[r2SCAN+rVV10] amorphous HfO2 with 6.7 F per nm², reaction F* + Hf(MeCp)2Me(OMe) → Me* + Hf(MeCp)2F(OMe) (Hf(MeCp)2Me(OMe) = methoxo(methyl)bis(methylcyclopentadienyl)hafnium), 1.19 nm² cell (remark: one patch of a glass that a learned potential made; the slab has a lower form): C–Hf bond length of the newly formed bond in the product = 2.19 Å